Computed values

Compound & Space group & Theory & Result \\
\hline
Cu$_2$Ga$_5$Mg$_4$ & P2/m, monoclinic & r²SCAN & states at the Fermi level per eV per atom of its element (Cu 3d) 0.060; states at the Fermi level per eV per atom of its element (Ga 4s) 0.089; states at the Fermi level per eV per atom of its element (Ga 4p) 0.36 \\
Nb2MoIr & P4/mmm & r²SCAN & states at the Fermi level per eV per atom of its element (Nb 4d) 0.70; states at the Fermi level per eV per atom of its element (Mo 4d) 0.33; states at the Fermi level per eV per atom of its element (Ir 5d) 0.66 \\
Ti2VMo5 & I4/mmm & r²SCAN & states at the Fermi level per eV per atom of its element (Ti 3d) 1.09; states at the Fermi level per eV per atom of its element (V 3d) 0.99; states at the Fermi level per eV per atom of its element (Mo 4d) 0.84 \\
Y2MnIr4Ge3 & P-4m2 & r²SCAN & states at the Fermi level per eV per atom of its element (Y 4d) 0.64; states at the Fermi level per eV per atom of its element (Mn 3d) 0.40; states at the Fermi level per eV per atom of its element (Ir 5d) 0.37; states at the Fermi level per eV per atom of its element (Ge 4s) 0.037; states at the Fermi level per eV per atom of its element (Ge 4p) 0.35 \\
Pt$_4$Rh$_3$Zn$_2$ & C2/m, monoclinic & r²SCAN & states at the Fermi level per eV per atom of its element (Rh 4d) 1.67; states at the Fermi level per eV per atom of its element (Pt 5d) 0.82; states at the Fermi level per eV per atom of its element (Zn 3d) 0.017 \\
Fe3Co2Ir4 & C2/m & r²SCAN & states at the Fermi level per eV per atom of its element (Fe 3d) 0.55; states at the Fermi level per eV per atom of its element (Co 3d) 0.74; states at the Fermi level per eV per atom of its element (Ir 5d) 0.56 \\
Pt3Cu & R-3m & r²SCAN & states at the Fermi level per eV per atom of its element (Pt 5d) 1.23; states at the Fermi level per eV per atom of its element (Cu 3d) 0.38 \\
GaIr$_4$Sc$_2$Si$_3$ & P$\bar{4}$m2, tetragonal & r²SCAN & states at the Fermi level per eV per atom of its element (Sc 3d) 0.97; states at the Fermi level per eV per atom of its element (Ir 5d) 0.42; states at the Fermi level per eV per atom of its element (Ga 4s) 0.031; states at the Fermi level per eV per atom of its element (Ga 4p) 0.47; states at the Fermi level per eV per atom of its element (Si 3p) 0.36 \\
Mg4Zn3 & P6/mmm & r²SCAN & states at the Fermi level per eV per atom of its element (Zn 3d) 0.007 \\
Rh3Ir3Pt & R-3 & r²SCAN & states at the Fermi level per eV per atom of its element (Rh 4d) 1.10; states at the Fermi level per eV per atom of its element (Ir 5d) 1.05; states at the Fermi level per eV per atom of its element (Pt 5d) 0.73 \\
Hf2Co2In & Immm & r²SCAN & states at the Fermi level per eV per atom of its element (Hf 5d) 0.72; states at the Fermi level per eV per atom of its element (Co 3d) 0.41; states at the Fermi level per eV per atom of its element (In 5s) 0.013; states at the Fermi level per eV per atom of its element (In 5p) 0.25 \\
Ag$_3$Ca$_2$Y & P4/mmm, tetragonal & r²SCAN & states at the Fermi level per eV per atom of its element (Ca 3d) 0.75; states at the Fermi level per eV per atom of its element (Y 4d) 0.87; states at the Fermi level per eV per atom of its element (Ag 4d) 0.041 \\
Mg3Ag4Al2 & C2/m & r²SCAN & states at the Fermi level per eV per atom of its element (Ag 4d) 0.038; states at the Fermi level per eV per atom of its element (Al 3p) 0.42 \\
Bi$_2$CuHf$_6$ & P$\bar{6}$2m, hexagonal & r²SCAN & states at the Fermi level per eV per atom of its element (Hf 5d) 0.82; states at the Fermi level per eV per atom of its element (Cu 3d) 0.27; states at the Fermi level per eV per atom of its element (Bi 6s) 0.011; states at the Fermi level per eV per atom of its element (Bi 6p) 0.059 \\
HfMo$_5$V$_4$ & P4/mmm, tetragonal & r²SCAN & states at the Fermi level per eV per atom of its element (Hf 5d) 0.72; states at the Fermi level per eV per atom of its element (V 3d) 0.76; states at the Fermi level per eV per atom of its element (Mo 4d) 0.71 \\
YZn$_4$ & Cmcm, orthorhombic & r²SCAN & states at the Fermi level per eV per atom of its element (Y 4d) 1.04; states at the Fermi level per eV per atom of its element (Zn 3d) 0.009 \\
Co$_2$Fe$_4$GeSi & P$\bar{4}$m2, tetragonal & r²SCAN & states at the Fermi level per eV per atom of its element (Fe 3d) 0.64; states at the Fermi level per eV per atom of its element (Co 3d) 0.91; states at the Fermi level per eV per atom of its element (Ge 4s) 0.026; states at the Fermi level per eV per atom of its element (Ge 4p) 0.20; states at the Fermi level per eV per atom of its element (Si 3p) 0.20 \\
Au$_4$Ca$_2$Ga$_3$Sn & P$\bar{4}$m2, tetragonal & r²SCAN & states at the Fermi level per eV per atom of its element (Ca 3d) 0.37; states at the Fermi level per eV per atom of its element (Au 5d) 0.10; states at the Fermi level per eV per atom of its element (Ga 4s) 0.070; states at the Fermi level per eV per atom of its element (Ga 4p) 0.51; states at the Fermi level per eV per atom of its element (Sn 5s) 0.065; states at the Fermi level per eV per atom of its element (Sn 5p) 0.38 \\
Mo$_2$NbZr & P4/mmm, tetragonal & r²SCAN & states at the Fermi level per eV per atom of its element (Zr 4d) 0.74; states at the Fermi level per eV per atom of its element (Nb 4d) 0.61; states at the Fermi level per eV per atom of its element (Mo 4d) 1.16 \\
Y2ZrIr4Ga3 & P-4m2 & r²SCAN & states at the Fermi level per eV per atom of its element (Y 4d) 0.50; states at the Fermi level per eV per atom of its element (Zr 4d) 0.58; states at the Fermi level per eV per atom of its element (Ir 5d) 0.31; states at the Fermi level per eV per atom of its element (Ga 4s) 0.049; states at the Fermi level per eV per atom of its element (Ga 4p) 0.34 \\
CaIr$_3$Ti$_2$ & P4/mmm, tetragonal & r²SCAN & states at the Fermi level per eV per atom of its element (Ca 3d) 0.39; states at the Fermi level per eV per atom of its element (Ti 3d) 0.55; states at the Fermi level per eV per atom of its element (Ir 5d) 0.30 \\
Cu$_2$GaPdSr & Imm2, orthorhombic & r²SCAN & states at the Fermi level per eV per atom of its element (Sr 4d) 0.57; states at the Fermi level per eV per atom of its element (Pd 4d) 0.29; states at the Fermi level per eV per atom of its element (Cu 3d) 0.11; states at the Fermi level per eV per atom of its element (Ga 4s) 0.085; states at the Fermi level per eV per atom of its element (Ga 4p) 0.77 \\
Mg$_{12}$Sc$_3$Zr & P4/mmm, tetragonal & r²SCAN & states at the Fermi level per eV per atom of its element (Sc 3d) 1.67; states at the Fermi level per eV per atom of its element (Zr 4d) 1.42 \\
CoNi$_8$ & I4/mmm, tetragonal & r²SCAN & states at the Fermi level per eV per atom of its element (Co 3d) 0.78; states at the Fermi level per eV per atom of its element (Ni 3d) 0.73 \\
In$_4$La$_3$Rh$_4$ & Immm, orthorhombic & r²SCAN & states at the Fermi level per eV per atom of its element (La 5d) 0.48; states at the Fermi level per eV per atom of its element (La 4f) 0.072; states at the Fermi level per eV per atom of its element (Rh 4d) 0.39; states at the Fermi level per eV per atom of its element (In 5s) 0.045; states at the Fermi level per eV per atom of its element (In 5p) 0.47 \\
BNi$_2$Pd & Cmcm, orthorhombic & r²SCAN & states at the Fermi level per eV per atom of its element (Ni 3d) 0.74; states at the Fermi level per eV per atom of its element (Pd 4d) 0.35; states at the Fermi level per eV per atom of its element (B 2p) 0.27 \\
C15 Pd$_2$Sr & - & r²SCAN & states at the Fermi level per eV per atom of its element (Sr 4d) 0.18; states at the Fermi level per eV per atom of its element (Pd 4d) 0.20 \\
Ba2Au4InSi3 & P-4m2 & r²SCAN & states at the Fermi level per eV per atom of its element (Ba 5d) 0.48; states at the Fermi level per eV per atom of its element (Au 5d) 0.12; states at the Fermi level per eV per atom of its element (In 5s) 0.090; states at the Fermi level per eV per atom of its element (In 5p) 0.48; states at the Fermi level per eV per atom of its element (Si 3p) 0.53 \\
CoGa$_8$Ho$_2$ & P4/mmm, tetragonal & r²SCAN & states at the Fermi level per eV per atom of its element (Ho 5d) 0.35; states at the Fermi level per eV per atom of its element (Co 3d) 0.64; states at the Fermi level per eV per atom of its element (Ga 4s) 0.066; states at the Fermi level per eV per atom of its element (Ga 4p) 0.19 \\
AsMnZr & Pnma, orthorhombic & r²SCAN & states at the Fermi level per eV per atom of its element (Zr 4d) 0.83; states at the Fermi level per eV per atom of its element (Mn 3d) 0.76; states at the Fermi level per eV per atom of its element (As 4s) 0.008; states at the Fermi level per eV per atom of its element (As 4p) 0.072 \\
Ga$_3$La$_2$Si & Pmm2, orthorhombic & r²SCAN & states at the Fermi level per eV per atom of its element (La 5d) 0.73; states at the Fermi level per eV per atom of its element (La 4f) 0.063; states at the Fermi level per eV per atom of its element (Ga 4s) 0.008; states at the Fermi level per eV per atom of its element (Ga 4p) 0.15; states at the Fermi level per eV per atom of its element (Si 3p) 0.10 \\
Bi$_2$LaRh & I4/mmm, tetragonal & r²SCAN+rVV10 & states at the Fermi level per eV per atom of its element (La 5d) 0.60; states at the Fermi level per eV per atom of its element (La 4f) 0.11; states at the Fermi level per eV per atom of its element (Rh 4d) 0.82; states at the Fermi level per eV per atom of its element (Bi 6s) 0.027; states at the Fermi level per eV per atom of its element (Bi 6p) 0.45 \\